* RuTi in Pm-3m, C trapped at a vacancy of Ru: r2SCAN (remark: not checked against measurements) log10 of the vacancy concentration per host atom required to trap 50% of the C at 100 °C -14.1, log10 of the vacancy concentration per host atom required to trap 50% of the C at 400 °C -8.1, log10 of the vacancy concentration per host atom required to trap 50% of the C at 800 °C -5.3